compound & symmetry & system & theory & remark & result \\
\hline
In3Rh2 & P-3m1 & at 8 GPa & HSE03 & - & density of electronic states g(E) within roughly 0.2 eV on either side of the Fermi level 0.517 states/eV per atom \\
TiCo2Si2 & I4/mmm & on the lattice of Co2HfSi2 & AM05 & - & density of electronic states g(E) within roughly 0.2 eV on either side of the Fermi level 0.609 states/eV per atom \\
germanium diselenide & P63mc & - & rVV10 & doubtful: it relaxed to a cell whose proportions differ from the given one's by over 8% & density of electronic states g(E) within roughly 0.2 eV on either side of the Fermi level 0.355 states/eV per atom \\
Ga2MgGe & P4/mmm & - & GGA-PBEsol & - & density of electronic states g(E) within roughly 0.2 eV on either side of the Fermi level 0.423 states/eV per atom; isotropic shear modulus μ (Hill approximation) 10.02 GPa; VRH-averaged elastic modulus E 28.49 GPa; C11 68.43 GPa; C12 52.83 GPa; C13 57.97 GPa \\